Crystal  Case  Functional  Remark  Result
step in which adsorbed Al(CH₃)₂Cl₂ and adsorbed CoCl react to give adsorbed Al(CH₃)Cl₂ and adsorbed Co(CH₃)Cl on Al/Co-terminated CoAl(110)  -  rev-vdW-DF2  this method puts whole depositions too far uphill; a bond is so stretched that an adsorbate may be little more than its pieces; a pose with a barely broken bond is lower; the program warned about an electronic state  reaction energy (each species adsorbed separately) 0.44 eV
Si-O bond breaking by F⁻ in the water-solvated Si(CH₃)₂F-OSiH₃ cluster model of a low-dielectric-constant organosilicate  3 further explicit waters, etchant at 1 mol/L, associative path  ωB97M-V/C-PCM//B3LYP-D4  this method missed its lab check  Gibbs energy barrier at 25 °C (largest rise from the reactants or any minimum reached first) 71.5 kJ/mol; log10 of the Eyring rate per bond in s⁻¹ (25 °C, 1 mol/L of etchant) 0.3
3C-SiC (F-43m) at a substitutional Sn doping level of 4.5×10²⁰/cm³ (0.926% of C sites)  periodic array of neutral dopants, at the undoped r2SCAN lattice, no spin-orbit coupling  r2SCAN  not checked against measurements  calculated mean energy of the Sn p level in the gap (above the valence band edge) 0.75 eV; calculated bottom of the Sn p level in the gap (above the valence band edge) 0.70 eV; calculated top of the Sn p level in the gap (above the valence band edge) 0.81 eV; filling of the Sn p level in the gap 100 %; share on Sn of the Sn p level in the gap 32 %
45° asymmetrical (3̄ 0 1̄)//(5 3̄ 4) boundary in C11b-structured WSi₂  -  PBEsol + Landauer transport  the same calculation in r2SCAN missed its lab check on pure metals' clean boundaries; sensitive to the cell, as the crystal has few channels; a form of nearly equal energy has another resistance  specific resistance 23.4 fΩ m²; mean electron reflection probability (incident from the (-3 0 -1) grain) 76.4 %; mean electron reflection probability (incident from the (5 -3 4) grain) 77.9 %; Landauer conductance per area 0.03303 ×10¹⁵ S/m²
low-density non-crystalline InGaZnO₄ (mass density 5.24 g/cm³)  O atom (bonded to 2 In and 1 Zn; 3.45 Å from the defect) at interstitial H (charge -1; as H on metal; nearest metals Zn at 1.7 Å, Zn at 1.8 Å, In at 3.1 Å, In at 3.4 Å and Zn at 3.7 Å)  r2SCAN  such values missed their lab check; a learned potential made the glass; the structure isn't a minimum in HSE06; usually not the lowest form at this charge; includes a lasting rearrangement of the glass; the sign means little, as η is near 1  quadrupole coupling C_Q of ¹⁷O -4.74 MHz; field-gradient asymmetry η 0.98
amorphous In-Zn-O with In:Zn = 1:3  O atom (neighbours Zn at 1.99 Å (which has 4 O), In at 2.06 Å (4 O), In at 2.18 Å (5 O), In at 2.44 Å (5 O); 2.7 Å from the defect) at an O vacancy (charge 0; the missing O was bonded to 2 In and 1 Zn; nearest metals Zn at 1.6 Å, In at 1.9 Å, In at 2.3 Å, Zn at 2.7 Å and Zn at 3.1 Å)  LAK ΔSCF on r2SCAN geometries  not checked against measurements; a learned potential made the glass; it may ionize in a larger cell  core-level O 1s binding-energy shift (relative to its element's mean in the defect-free film) -0.19 eV
AlH₃Cl(ads) → AlH₃(ads) + Cl(ads) on Al₃Sc(111) with mixed Al/Sc termination  -  RPBE//rev-vdW-DF2  this method puts whole depositions too far uphill  reaction energy (each species adsorbed separately) -0.23 eV
bare Mo(110) surface  tetrakis(dimethylamido)hafnium adsorbed on a full inhibitor layer of (dimethylamino)trimethylsilane (bound by SiMe3(NMe2) → SiC5H14N* + ½ H2; 2.0 per nm²), less one molecule per cell,, 1.54 nm² cell, gas at 10 Pa  transition-state theory on rev-vdW-DF2//r2SCAN+rVV10  not checked against measurements; with estimated vibrations  log10 of the equilibrium fractional coverage by the intact molecule, ignoring reactions (250 °C) 0.0